First-principles data

When migration of the nickel interstitial in cuprite dicopper oxide (charge state +1, unpaired electrons: 1) is calculated with RPA+ on HSE06's orbitals (remark: this method missed its lab check), the migration barrier (in all three dimensions) is 0.30 eV.
We ran r2SCAN on a learned potential's paths on strontium vacancy diffusion in Sr3SmRhO6 (space group #167) (ion charge: 2, path: the easiest) and found that its migration barrier is 1.72 eV.
We ran RPA+ on r2SCAN's orbitals on migration of the molybdenum interstitial in monoclinic hafnium dioxide (charge state +2, unpaired electrons: 2) (remark: this method missed its lab check) and found that its migration barrier (along [1 0 1]) is 2.99 eV.
We ran r2SCAN meta-GGA on the titanium–vacancy pair moving on the zinc sublattice in ZnO (zinc monoxide) (charge state 0) and found that its migration barrier (within the (0 0 1) plane) is 1.39 eV, its top of the highest hop in which the guest moves is 1.39 eV and its upper bound on the migration barrier (in all three dimensions) is 1.89 eV.
When migration of the arsenic interstitial in 4H-carborundum (charge state +3) is calculated with CCSD(T) embedded in RPA+ (remark: The region's orbitals weren't clearly set apart from the rest in both structures, so the two regions may not be alike; this method missed its lab check), the migration barrier (within the (0 0 1) plane) is 2.07 eV.
When migration of the zinc interstitial in bixbyite yttrium(III) oxide (charge state +2) is calculated with CCSD(T) embedded in RPA+ (remark: this method missed its lab check), the migration barrier (in all three dimensions) is 0.78 eV.
When migration of the fluorine interstitial in corundum aluminium oxide (space group #167) (charge state +1) is calculated with HSE06 hybrid DFT (remark: At the highest saddle the closed shell isn't the lowest electronic state), the migration barrier (within the (0 0 1) plane) is 2.71 eV.
We ran RPA+ on HSE06's orbitals on Ca migration by the interstitial mechanism in InGaZnO4 (ordered crystalline, charge +2) (remark: this method missed its lab check) and found that its migration barrier (along [0 1 0]) is 1.43 eV.
We ran r2SCAN meta-GGA on migration of the antimony interstitial in hexagonal lanthanum(III) oxide (space group #164) (charge state -1) and found that its migration barrier (within the (0 0 1) plane) is 0.23 eV and its upper bound on the migration barrier (in all three dimensions) is 1.57 eV.
We ran RPA+ on HSE06's orbitals on migration of the silicon interstitial in GaN (gallium mononitride) (charge state +2) (remark: In r2SCAN a form with the displaced host atom further from the guest, or the host further rearranged, lies up to 0.3 eV below the lowest compact form; this method missed its lab check) and found that its migration barrier (within the (0 0 1) plane) is 1.14 eV.
When migration of the cobalt interstitial in Si (elemental silicon) (charge state +1, unpaired electrons: 2) is calculated with CCSD(T) embedded in RPA+ (remark: The program warned of embedding_open_shell_cut), the migration barrier (in all three dimensions) is 0.62 eV.
When migration of the antimony interstitial in Ge (germanium) (charge state +1) is calculated with RPA+ on HSE06's orbitals (remark: The program warned of gap_may_close), the migration barrier (in all three dimensions) is 0.83 eV.
When migration of the silver interstitial in AgMg2AlS4 (space group #121) (ion charge: 1, path: the easiest) is calculated with HSE06 on a learned potential's paths, the migration barrier is 0.17 eV.
When migration of the oxygen interstitial in fluorite-type calcium difluoride (space group #225) (charge state -2) is calculated with HSE06 hybrid DFT (remark: In r2SCAN a form with the displaced host atom further from the guest, or the host further rearranged, lies up to 0.1 eV below the lowest compact form), the migration barrier (in all three dimensions) is 1.51 eV.
When migration of the aluminum interstitial in rutile titanium(IV) oxide (charge state +3) is calculated with HSE06 hybrid DFT (remark: this method missed its lab check), the migration barrier (along [0 0 1]) is 0.32 eV.
We ran HSE06 hybrid DFT on migration of the indium interstitial in hexagonal boron nitride (space group #194) (charge state +1) and found that its migration barrier (within the (0 0 1) plane) is 0.15 eV.